crystal & system & theory & remark & result \\
\hline
monoclinic HfO2(-111) hydroxylated to 2.3 OH/nm² at terminal sites and 2.3 OH/nm² at bridging sites & reaction HfCp(NMe2)3 → Hf(C5H5)(NMe2)2* + NMe2* (HfCp(NMe2)3 = (cyclopentadienyl)tris(dimethylamido)hafnium), lateral cell area: 1.31 nm² & optB88-vdW//r2SCAN+rVV10 & not checked against measurements & ΔE_rxn (separated reactants → adsorbed products, surface annealed) -2.23 eV \\
bare TiN(100) & reaction [C6H6N]* + TiI4 → I* + [C6H6N]TiI3* at a full inhibitor layer of aniline (bound by aniline → C6H6N* + ½ H2; 4.5 per nm²), less one molecule per cell,, 1.78 nm² cell & optB88-vdW//r2SCAN+rVV10 & not checked against measurements; a product has no bond to the surface, and might desorb; other bonds change too & reaction energy from the separated reactants to the adsorbed products -0.86 eV \\
amorphous SiO2 with 4.1 OH per nm² & reaction [C6H6O3P]* + Ru(tmm)(CO)3 → [C6H6O3P]Ru(tmm)(CO)2* + CO (Ru(tmm)(CO)3 = tricarbonyl(trimethylenemethane)ruthenium) at a full inhibitor layer of phenylphosphonic acid (bound by PhPO3H2 + OH* → PC6H6O3* + H2O; 3.4 per nm²), less one molecule per cell,, 1.45 nm² cell & r2SCAN+rVV10 & not checked against measurements; one patch of a glass that a learned potential made; the slab has a lower form & reaction energy from the separated reactants to the adsorbed products 0.39 eV; reaction energy including product desorption, relative to the separated reactants 0.55 eV \\
disordered RuO2/Ru(0001) with 3.8 OH nm⁻², a stand-in for ruthenium's native oxide & reaction Ti(NMe2)4 → Ti(NMe2)3* + NMe2* (Ti(NMe2)4 = tetrakis(dimethylamido)titanium), lateral cell area: 1.57 nm² & rev-vdW-DF2//r2SCAN+rVV10 & not checked against measurements; its electronic state is in doubt; one patch of a glass that a learned potential made; other bonds change too & ΔE_rxn (separated reactants → adsorbed products, surface annealed) -1.98 eV \\
pristine Cu(111) & reaction [C6H6N]* + Hf(MeCp)2Me2 → Me* + [C6H6N]Hf(MeCp)2Me (Hf(MeCp)2Me2 = dimethylbis(methylcyclopentadienyl)hafnium) at a full inhibitor layer of aniline (bound by aniline → C6H6N* + ½ H2; 5.4 per nm²), less one molecule per cell,, lateral cell area: 1.48 nm² & rev-vdW-DF2//r2SCAN+rVV10 & not checked against measurements; a surface atom is drawn up, over an unknown barrier & reaction energy from the separated reactants to the adsorbed products 0.89 eV; reaction energy including product desorption, relative to the separated reactants 1.88 eV \\
pristine W(110) & reaction [C8H18O3P]* + MoCl5 → Cl* + [C8H18O3P]MoCl4* at a full inhibitor layer of octylphosphonic acid (bound by OctPO3H2 → PC8H18O3* + ½ H2; 5.4 per nm²), less one molecule per cell,, lateral cell area: 1.48 nm² & rev-vdW-DF2//r2SCAN+rVV10 & not checked against measurements; the reference layer relaxed to a lower form & reaction energy from the separated reactants to the adsorbed products -1.59 eV \\
pristine Ru(0001) & reaction C4H11OSi* → CH2* + C3H9OSi* at a full inhibitor layer of methoxytrimethylsilane (bound by SiMe3(OMe) → SiC4H11O* + ½ H2; 2.5 per nm²), lateral cell area: 1.57 nm² & RPBE//r2SCAN+rVV10 & r2SCAN+rVV10 missed its lab check on layers' densities and losses; some of the layer's molecules broke further as it was packed; the products may lie far above their lowest places & heat of reaction at the DFT energy level (ΔE), to adsorbed products -0.12 eV \\